InSbSe in P3m1, #156 was studied in r2SCAN+rVV10, where its density equals 5.55 g/cm3, its energy relative to competing phases equals 27 meV per atom and its cohesive energy of the solid equals 3.12 eV atom⁻¹.

Co<sub>16</sub>Ta<sub>3</sub> in R3, #146 was studied in r²SCAN, where its magnetic moment per atom equals 1.22 μ_B/atom.

Within r²SCAN, GaCa in I4<sub>1</sub>/amd, #141 is found to have a magnetic moment per atom of 0.00 μ_B/atom.

monoclinic FeCoGe₂ in P2₁ was studied in r²SCAN, where its shear modulus μ equals 84 GPa and its modulus of elasticity equals 211 GPa.

Within r²SCAN, Sc6Mg2B8F in P3m1 is found to have a bulk modulus K of 114 GPa.

Mg<sub>30</sub>CuBSe<sub>32</sub> in C2, #5 was studied in HSEsol, where its magnetic moment per atom equals 0.00 μ_B/atom.

Within r2SCAN+rVV10, SnCd<sub>30</sub>Se<sub>24</sub>S<sub>8</sub> in P-43m, #215 is found to have a magnetic moment per atom of 0.00 μ_B/atom.

NiCoAs in Amm2, #38 was studied in r²SCAN, where its volume equals 12.2 Å³/atom.

Within r2SCANh, TaGaCs<sub>2</sub>Se<sub>4</sub>S in C2, #5 is found to have an E<sub>f</sub> of -1.23 eV atom⁻¹.

SnMgF<sub>4</sub> in Pnna, #52 was studied in HSE, where its computed E<sub>g</sub> (direct) equals 3.94 eV and its bandgap calculated with spin–orbit coupling (SOC) equals 3.92 eV.

Within r2SCAN+U+rVV10, MoF3 in Pm-3m is found to have a magnetic moment per atom of 0.00 μ_B/atom.

Al<sub>2</sub>Y<sub>6</sub>O in Fm-3m, #225 was studied in r²SCAN, where its surface energy for the energetically favored orientation and termination equals 0.93 J/m2 and its work function of the most stable termination of the lowest-energy surface equals 2.81 eV.

GeSeO<sub>6</sub>Te(100) surface in P2<sub>1</sub>3, #198 was studied in r2SCAN+rVV10, where its E<sub>surf</sub> equals 0.84 J/m2.

Co<sub>2</sub>Fe<sub>3</sub>TiN in P4/mmm, #123 was studied in r²SCAN, where its E<sub>f</sub> equals -0.53 eV atom⁻¹.

Within r²SCAN, Al<sub>2</sub>GaRh in P6<sub>3</sub>/mmc, #194 is found to have a density of 6.17 g/cm3, an energy relative to competing phases of 71 meV per atom, a cohesive energy of the solid of 4.45 eV atom⁻¹ and a density of states at the Fermi level of 0.21 per eV per atom.

Sr3AsN in Pnma was studied in HSE, where its computed E<sub>g</sub> (direct) equals 1.56 eV and its bandgap calculated with spin–orbit coupling (SOC) equals 1.54 eV.